{"formula": "(NH4)2S5", "sg": "No. 14", "xc": "r2SCAN+rVV10", "distance to the next valence band [eV]": 0.00}
{"formula": "KLi2Sc3S6", "sg": "No. 12", "xc": "r2SCAN", "distance to the next valence band [eV]": 0.00}